Simulation summary

When Hf2CSe MAX phase is calculated with GGA-PBEsol, the lowest zone-center optical phonon frequency (negative if imaginary) is 74.37 cm⁻¹.
We ran rev-vdW-DF2 on Sb5As3Se12 in #6 and found that its orientationally averaged effective hole mass (harmonic average) is 0.470 mₑ and its mixing enthalpy with respect to Pnma Sb2Se3 and Pnma As2Se3 is 11.65 meV per atom.
We ran BEEF-vdW on I at the Te position in AgInSeTe in #160 (1-in-7 replacement) (remark: doubtful: it includes the strain energy of another functional's geometry) and found that its energy of substitution is -0.57 eV.
When platinum palladium nickel silicide (PtPdNi2Si2) in #99 is calculated with rVV10, the density of electronic states g(E) within roughly 0.4 eV on either side of the Fermi level is 0.204 states/eV per atom.
When a (100)-cut slab of intermetallic Pt4NiCu5 (with a thickness of about 13 Å, orientation given in the ordered crystal's own axes) is calculated with HSE, the density of electronic states g(E) within roughly 0.2 eV on either side of the Fermi level is 0.282 states/eV per atom, the near-EF spin polarization is -14.73 % and the highest spin magnetic moment among all atomic sites is 1.410 μ_B.
We ran GGA-PBEsol on Pd13Te3 in Fd-3m and found that its density of electronic states g(E) within roughly 0.4 eV on either side of the Fermi level is 0.616 states/eV per atom.
We ran mTASK on a sheet of AsS2 in C2 (1 layer) and found that its ionization potential (IP) is 5.92 eV.
When Te substituting for Ga (site 1 of 2) in hexagonal Ga2S3 in P61 (1 in 12) is calculated with r²SCAN, the lattice parameter a is 6.588 Å, the length of lattice vector c is 18.14 Å, the mean distance between the dopant and its 4 nearest neighbours is 2.745 Å and the relative change in mean atomic volume is 3.634 %.
We ran LDA on the (001) surface plane of lead telluride (PbTe2) in #205 (3.8-Å-thick slab) (remark: doubtful) and found that its workfunction is 4.40 eV.
We ran r2SCAN+SOC on Zr3C2N in #164 and found that its mean atomic volume is 12.8 Å^3/atom.
When the (11-20) surface of Ti2Fe3Sb2 in R3m (10.4 Å film) is calculated with r²SCAN, the ionization potential (IP) is 4.16 eV.
When the (110) surface plane of magnesium nickel nitride (MgNiN) in #123 (6.6-Å-thick slab) is calculated with r²SCAN, the density of electronic states g(E) within roughly 0.2 eV on either side of the Fermi level is 0.389 states/eV per atom, the near-EF spin polarization is -8.40 % and the highest spin magnetic moment among all atomic sites is 0.701 μ_B.
We ran LDA on a neutral interstitial Cu atom in thallium aluminum iodide (TlAlI4) in #14 (calculated in a cell of 24 atoms) and found that its computed largest Eg near the Fermi energy is 1.916 eV and its computed energy gap between occupied and unoccupied states is 0.000 eV.
When a neutral Pd-site vacancy (4-fold site) in palladium sulfide (Pd5S2) in #2 (calculated in a cell of 28 atoms) is calculated with HISS, the density of electronic states g(E) within roughly 0.4 eV on either side of the Fermi level is 0.353 states/eV per atom.
When copper(III) fluoride in #12 is calculated with r2SCAN+D4, the mean atomic volume is 12.0 Å^3/atom.
When tin bismuth telluride (Sn3BiTe4) in #166 is calculated with GGA-PBEsol, the mean atomic volume is 31.3 Å^3/atom.